Calculated properties

PET-MAD-S 1.6 (machine-learned potential) predicts that rhombohedral ordered Sn1.5Ge1.5C (R3m, #160) (remark: without LO-TO splitting) has an ω_max(Γ) of 655 1/cm. PBEsol predicts that IrCu4Ag4 (I4/mmm) (remark: without LO-TO splitting) has an ω_max(Γ) of 220 1/cm. MACE-MPA-0 (machine-learned potential) predicts that triclinic Li2HSbS4 (P1, #1) (remark: without LO-TO splitting) has an ω_max(Γ) of 2381 1/cm. rVV10 gives orthorhombic LiC2N3 (Cmcm, #63) (remark: without LO-TO splitting) an ω_max(Γ) of 2281 1/cm. r²SCAN+D3(BJ) gives C7H10NO5P (P-1) (at 2 GPa) (remark: without LO-TO splitting) an ω_max(Γ) of 3257 1/cm. PET-MAD-S 1.6 (machine-learned potential) predicts that trigonal ZnGeSe (P3m1, #156) (remark: without LO-TO splitting) has an ω_max(Γ) of 180 1/cm. PBEsol predicts that tetragonal BaZnCd6 (P4/mmm, #123) (remark: without LO-TO splitting) has an ω_max(Γ) of 160 1/cm. PBEsol gives monoclinic IrGe (P21/c, #14) (remark: without LO-TO splitting) an ω_max(Γ) of 292 1/cm. PBEsol predicts that orthorhombic FeRuPtAu5 (Pmm2, #25) (remark: without LO-TO splitting) has an ω_max(Γ) of 195 1/cm. PBEsol predicts that hexagonal MgNi2Al (P63/mmc, #194) (remark: without LO-TO splitting) has an ω_max(Γ) of 360 1/cm. PBEsol gives orthorhombic Ga2AlPAs2 (Imm2, #44) (remark: without LO-TO splitting) an ω_max(Γ) of 415 1/cm. PBEsol gives orthorhombic Zr3CuP (Cmcm, #63) (remark: without LO-TO splitting) an ω_max(Γ) of 440 1/cm. SevenNet-0 (machine-learned potential) gives MnCr2Co5 (Cmmm) (remark: without LO-TO splitting) an ω_max(Γ) of 251 1/cm. r2SCAN gives Cu2SrSe2 (P-3m1) (remark: without LO-TO splitting) an ω_max(Γ) of 187 1/cm. PBEsol predicts that hexagonal Hf2Co3Ge (P63/mmc, #194) (remark: without LO-TO splitting) has an ω_max(Γ) of 333 1/cm. PBEsol gives FeCu12In3 (P4/mmm) (remark: without LO-TO splitting) an ω_max(Γ) of 251 1/cm. SevenNet-l3i5 (machine-learned potential) predicts that Ni5AuIn2 (I4/mmm) (remark: without LO-TO splitting) has an ω_max(Γ) of 239 1/cm. r2SCAN predicts that Sr7Bi3O2 (I4/mmm) (remark: without LO-TO splitting) has an ω_max(Γ) of 285 1/cm. MACE-MPA-0 (machine-learned potential) predicts that tetragonal Nb5Ru (P4/mmm, #123) (remark: without LO-TO splitting) has an ω_max(Γ) of 241 1/cm. PET-OMat-S (machine-learned potential) gives rhombohedral Hf2Mn3Co (R-3m, #166) (remark: without LO-TO splitting) an ω_max(Γ) of 311 1/cm. SevenNet-l3i5 (machine-learned potential) predicts that rhombohedral GdCuAl4Ge2 (R-3m, #166) (remark: without LO-TO splitting) has an ω_max(Γ) of 270 1/cm. BLYP predicts that tetragonal CsNaOsO4 (I-4, #82) (remark: without LO-TO splitting) has an ω_max(Γ) of 842 1/cm. HSE06+D3 predicts that triclinic C6H2B2Cl2O4 (P-1, #2) (under 6 GPa) (remark: without LO-TO splitting) has an ω_max(Γ) of 3330 1/cm. PBEsol gives rhombohedral LiYPo2 (R-3m, #166) (remark: without LO-TO splitting) an ω_max(Γ) of 218 1/cm.